Within optB88-vdW, NaKH4N2 in Pm is found to have a ΔH_f of -0.4 eV atom⁻¹.
SrLiIn4Pd2 in Immm was studied in HSE06, where its ΔH_f equals -0.6 eV atom⁻¹.
Within r²SCAN+D3(BJ)+SOC, intermetallic Y4Zr in I4/m is found to have a ΔH_f of 0.1 eV atom⁻¹.
MgPb3GeTe5 in R3m was studied in PET-OMat-S (machine-learned potential), where its ΔH_f equals -0.4 eV atom⁻¹.
Within vdW-DF-cx, intermetallic LaFeCo2 in R-3m is found to have a ΔH_f of 0.1 eV atom⁻¹.
Zr2CO in P4/mmm was studied in r2SCAN, where its ΔH_f equals -1.9 eV atom⁻¹.
intermetallic HfZrHg2 in P4mm was studied in r²SCAN+SOC, where its ΔH_f equals -0.2 eV atom⁻¹.
Within PBEsol, CsNaHgSe2 in I-4m2 is found to have a ΔH_f of -0.8 eV atom⁻¹.
Within PBEsol, Hf2O in P42/mnm is found to have a ΔH_f of -1.7 eV atom⁻¹.
HgNa2SiS2Se2 in Fmm2 was studied in HSE06, where its ΔH_f equals -0.8 eV atom⁻¹.
Within revTPSS, Bi2OSe2 in Cmc21 (remark: doubtful: it includes the strain energy of another functional's geometry) is found to have a ΔH_f of -0.7 eV atom⁻¹.
Ga6AlN7 (gallium aluminum nitride) in I-4m2 was studied in TM (remark: doubtful: it includes the strain energy of another functional's geometry), where its ΔH_f equals -0.7 eV atom⁻¹.
Within RPA@r²SCAN, intermetallic Mo2Ru in I4/mmm is found to have a ΔH_f of 0.2 eV atom⁻¹.
MoNi2 in Cmcm was studied in HSE06 (remark: doubtful: it includes the strain energy of another functional's geometry), where its ΔH_f equals 0.1 eV atom⁻¹.
Within PBEsol, LiLaS2 in I41/amd is found to have a ΔH_f of -1.8 eV atom⁻¹.
LaAuAs (lanthanum gold arsenide) in P3m1 was studied in LDA, where its ΔH_f equals -1.0 eV atom⁻¹.
Within HSE06, HfAlScMgN4 in P2/m is found to have a ΔH_f of -1.6 eV atom⁻¹.
Al3As2Sb in Imm2 was studied in PBEsol, where its ΔH_f equals -0.3 eV atom⁻¹.
Within LDA, Sc2In2AlN5 (scandium indium aluminum nitride) in C2/m (remark: doubtful: it includes the strain energy of another functional's geometry) is found to have a ΔH_f of -1.2 eV atom⁻¹.
Within r2SCAN, CaCs2GeCl6 in Fm-3m is found to have a ΔH_f of -2.0 eV atom⁻¹.
HgMg4STe4 in R3m was studied in LDA (remark: doubtful: it includes the strain energy of another functional's geometry), where its ΔH_f equals -0.8 eV atom⁻¹.
Pb3SSe2 in C2/c was studied in r²SCAN+rVV10, where its ΔH_f equals -0.7 eV atom⁻¹.
Ni3Sn-type La3Al in P63/mmc was studied in LDA (remark: doubtful: it includes the strain energy of another functional's geometry), where its ΔH_f equals -0.2 eV atom⁻¹.
Pd2HfGe2 in I4/mmm was studied in r2SCAN, where its ΔH_f equals -0.5 eV atom⁻¹.